We ran WC on the lithium copper bismuth sulfide LiCu<sub>2</sub>BiS<sub>4</sub> [I-42m] and found that its volume per atom is 20.6 Å^3/atom.